* GaInO₄Zn (R3m), Au(In) defect, ordered cell, neutral defect: r2SCAN + T-matrix (remark: not checked against measurements; the real, disordered material conducts heat much less well) lowest resonance frequency of phonon scattering from scattering phase shifts, sharp and broad resonances alike 3.1 THz